formula  space group  case  theory  remark  result
Ta4PtNi(1 0 1) surface  P4/mcc, #124  film thickness 5.9 Å  WC  -  mean density of states in a window of roughly ±0.2 eV centred on EF 1.096 states/eV per atom
Ba5Ag  P4/mmm  (110) surface, 11.7 Å film  r2SCAN  -  mean density of states in a window of roughly ±0.2 eV centred on EF 1.368 states/eV per atom
Sc2RuAl3(10-10) surface  P63/mmc, #194  film thickness 4.6 Å  r2SCAN  -  mean density of states in a window of roughly ±0.2 eV centred on EF 0.702 states/eV per atom
SrIrZn2  P63/mmc, #194  -  r2SCAN+D3(BJ)  -  mean density of states in a window of roughly ±0.2 eV centred on EF 0.530 states/eV per atom
FePt8(1 1 0) surface  I4/mmm, #139  film thickness 11.7 Å  HSE06  -  mean density of states in a window of roughly ±0.2 eV centred on EF 0.489 states/eV per atom; spin polarization near the Fermi level -10.96 %; largest atomic spin magnetic moment 3.818 μ_B
Ta5Fe  P4/mmm  (110) surface, 9.0 Å film  HSE06  -  mean density of states in a window of roughly ±0.2 eV centred on EF 0.732 states/eV per atom; spin polarization near the Fermi level -6.73 %; largest atomic spin magnetic moment 2.493 μ_B
NiCuZnAl(1 1 0) surface  P4mm, #99  film thickness 8.2 Å  LDA  -  mean density of states in a window of roughly ±0.2 eV centred on EF 0.395 states/eV per atom
ScPd2Cu(1 0 0) surface  I4/mmm, #139  film thickness 8.0 Å  PBEsol  doubtful  mean density of states in a window of roughly ±0.2 eV centred on EF 0.492 states/eV per atom
AuZn  P213, #198  -  HISS+SOC  doubtful  mean density of states in a window of roughly ±0.2 eV centred on EF 0.216 states/eV per atom
Mg3Ni2In2  R-3m  -  r2SCAN  -  mean density of states in a window of roughly ±0.2 eV centred on EF 0.318 states/eV per atom
Y4NbN5(1 0 0) surface  I4, #79  film thickness 11.2 Å  HSE12s+SOC  -  mean density of states in a window of roughly ±0.2 eV centred on EF 0.227 states/eV per atom
MoPd5  P-62m  (10-10) surface, 8.3 Å film  N12  -  mean density of states in a window of roughly ±0.2 eV centred on EF 1.050 states/eV per atom
Nb3Ru  -  (010) surface slab, around 9 Å thick, {110} surface in the parent cubic setting, substitutional Mo on the outermost Nb sites  HSE06  doubtful  mean density of states in a window of roughly ±0.2 eV centred on EF 0.762 states/eV per atom
RhPdZnGa  -  (110) surface slab, roughly 8 Å in thickness, outermost Ga sites occupied by Sn  PBEsol  -  mean density of states in a window of roughly ±0.2 eV centred on EF 0.302 states/eV per atom
Ni2AgIn2(0001) surface  P-3m1, #164  film thickness 10.4 Å  PBEsol  -  mean density of states in a window of roughly ±0.2 eV centred on EF 0.603 states/eV per atom
MnAl3  P42/mnm  (100) surface, 9.3 Å film  r2SCAN+rVV10  -  mean density of states in a window of roughly ±0.2 eV centred on EF 0.493 states/eV per atom; spin polarization near the Fermi level 18.79 %; largest atomic spin magnetic moment 3.837 μ_B
MgLa3Al  Cmcm, #63  -  BLYP  -  mean density of states in a window of roughly ±0.2 eV centred on EF 1.027 states/eV per atom
MnP-type PdSi(1 1 0) surface  Pnma, #62  film thickness 8.7 Å  rev-vdW-DF2  -  mean density of states in a window of roughly ±0.2 eV centred on EF 0.308 states/eV per atom
VSnO4(1 1 0) surface  I41md, #109  film thickness 6.9 Å  PBEsol  -  mean density of states in a window of roughly ±0.2 eV centred on EF 0.256 states/eV per atom; spin polarization near the Fermi level 40.96 %; largest atomic spin magnetic moment 0.957 μ_B
Bi2AsS  R-3m, #166  -  PBEsol  -  mean density of states in a window of roughly ±0.2 eV centred on EF 0.459 states/eV per atom; ⟨vF⟩ 8.647 10⁵ m/s
ScZrCu4Ga2  P-6m2  (11-20) surface, 10.4 Å film  BEEF-vdW  -  mean density of states in a window of roughly ±0.2 eV centred on EF 0.677 states/eV per atom
Ca2LaNi  P4mm  (110) surface, 7.5 Å film  PBEsol  -  mean density of states in a window of roughly ±0.2 eV centred on EF 0.968 states/eV per atom
InGa4Bi  -  (11-20) surface slab, thickness: approx. 7 Å  LDA  doubtful  mean density of states in a window of roughly ±0.2 eV centred on EF 0.410 states/eV per atom
CaNi2In2  I4/mmm, #139  -  HSE06  -  mean density of states in a window of roughly ±0.2 eV centred on EF 0.455 states/eV per atom